Computed values

* tetragonal NiTa2O6 (P4_2/mnm, no. 136), point defect Re_Ni, 1 in 4: B3LYP calculated gap between filled and empty levels 0.000 eV, net spin moment of the cell 7 μB, largest spin moment on one atom 1.730 μB
* wurtzite-derived Zn3WN4, point defect Bi_Zn (site 2 of 2), 1 in 12: r²SCAN0 calculated gap between filled and empty levels 1.695 eV, net spin moment of the cell 1 μB, largest spin moment on one atom 0.145 μB
* trigonal SrRu2O6 (P-31m, no. 162), point defect N_O, 1 in 18: DFT-PBEsol calculated gap between filled and empty levels 0.000 eV
* stannite-type Cu2CdSiTe4, point defect Sn_Te, 1 in 16: DFT-PBEsol calculated gap between filled and empty levels 0.000 eV
* tetragonal Rb4RhO5 (I4, no. 79), point defect F_O (site 1 of 2), 1 in 15: DD-r²SCANH calculated gap between filled and empty levels 1.224 eV, net spin moment of the cell 8 μB, largest spin moment on one atom 1.389 μB
* cubic HfCrFeAl (F-43m, no. 216), neutral point defect B_i, 32-atom cell: DFT-r2SCAN (remark: doubtful) calculated gap between filled and empty levels 0.181 eV
* K2YSbS4 (P2/m), neutral Cu interstitial, 32-atom cell: DFT-HSE06 calculated gap between filled and empty levels 0.937 eV, net spin moment of the cell 1 μB, largest spin moment on one atom 0.219 μB
* KGaH (C2/m), Cs substituting for K, 1 in 24: DFT-PBEsol calculated gap between filled and empty levels 0.000 eV
* orthorhombic ordered In0.875Ga0.125Sb (Pmm2, no. 25), neutral point defect H_i, 32-atom cell: DFT-HSE06 calculated gap between filled and empty levels 0.000 eV
* orthorhombic Cu2SiS3 (Cmc2_1, no. 36), point defect Cd_Cu, 1 in 12: CAM-B3LYP calculated gap between filled and empty levels 3.714 eV, net spin moment of the cell 1 μB, largest spin moment on one atom 0.204 μB
* Ge-III, point defect Te_Ge (site 2 of 2), 8.33% Te: DFT (LDA) calculated gap between filled and empty levels 0.000 eV
* tetragonal Ga2SbBi (P-4m2, no. 115): HSEsol calculated gap between filled and empty levels 0.200 eV
* rhombohedral CaSb15Te12 (R3m, no. 160): DFT-PBEsol calculated gap between filled and empty levels 0.000 eV
* rhombohedral Bi10Se3 (R-3m, no. 166), point defect Te_Se (3-fold site), 1 in 12: HSEsol calculated gap between filled and empty levels 0.000 eV
* monoclinic Ag2SiS3 (Cc, no. 9), point defect Pt_Ag (site 1 of 2), 1 in 12: HSE12 calculated gap between filled and empty levels 1.637 eV, net spin moment of the cell 1 μB, largest spin moment on one atom 0.483 μB
* 21R-SiC, point defect Bi_Si (site 2 of 7), 14.3% Bi: DD-RSH-CAM calculated gap between filled and empty levels 0.583 eV, net spin moment of the cell 1 μB, largest spin moment on one atom 0.487 μB
* monoclinic ordered GeS1.5Se0.5 (Cm, no. 8), point defect P_S (site 2 of 3), 8.33% P: optB88-vdW calculated gap between filled and empty levels 0.550 eV
* cubic Hf3Au2Al (Fd-3m, no. 227), neutral point defect V_Al, 24-atom cell: rev-vdW-DF2 calculated gap between filled and empty levels 0.000 eV
* In2SSeTe, neutral point defect Se_Te in a sheet, 35-atom cell: DFT-r2SCAN calculated gap between filled and empty levels 0.000 eV
* hexagonal ordered InTe0.5Se0.5 (P-6m2, no. 187), point defect As_Te, 25% As: HSE06+D3(BJ) calculated gap between filled and empty levels 0.000 eV
* trigonal In2GaSb3 (P3m1, no. 156), point defect Se_Sb (site 4 of 6), 1 in 18: DFT-r2SCAN calculated gap between filled and empty levels 0.000 eV
* CsFeGaF6 (P312): CAM-B3LYP calculated gap between filled and empty levels 6.830 eV, largest spin moment on one atom 3.628 μB
* WCl3Br (C2/m): evGW0@r²SCAN calculated gap between filled and empty levels 1.573 eV
* trigonal Mg2Cd4SeTe5 (P3m1, no. 156), neutral point defect Cd_Te (site 2 of 5), 48-atom cell: DFT-HSE06 (remark: doubtful: the k-points may have missed a band edge, or a crossing of bands) calculated gap between filled and empty levels 0.277 eV
* PbSe2 (I4/mcm), Ti substituting for Pb, 1 in 8: DFT-PBEsol calculated gap between filled and empty levels 0.000 eV
* cubic Ru3Sn7 (Im-3m, no. 229), point defect In_Sn (4-fold site), 3.57% In: DFT-HSE06 calculated gap between filled and empty levels 0.000 eV
* orthorhombic ordered In0.125Ga0.875Sb (Pmm2, no. 25), point defect Hg_Ga (site 1 of 5), 1 in 14: BEEF-vdW calculated gap between filled and empty levels 0.000 eV
* monoclinic SnGeSi4 (Pm, no. 6): DFT-r2SCAN calculated gap between filled and empty levels 0.165 eV
* monoclinic SrCuNiF6 (C2, no. 5), neutral point defect F_i, 27-atom cell: DFT-HSE06 calculated gap between filled and empty levels 1.184 eV, net spin moment of the cell 10 μB, largest spin moment on one atom 1.846 μB
* SiSn (Pmm2), C substituting for Sn (site 4 of 6), 8.33% C: DFT (LDA) calculated gap between filled and empty levels 0.000 eV
* CsK2InCl6 (R3), Ba substituting for K (site 2 of 2), 1 in 6: DD-r²SCANH calculated gap between filled and empty levels 3.447 eV, net spin moment of the cell 1 μB, largest spin moment on one atom 0.503 μB
* Ga8TeSe5S2 (P3m1), neutral S-on-Ga antisite (site 7 of 8), 48-atom cell: rVV10 (remark: doubtful: the moment doesn't fit the electron count, so bands are partly filled on this k-mesh) calculated gap between filled and empty levels 0.000 eV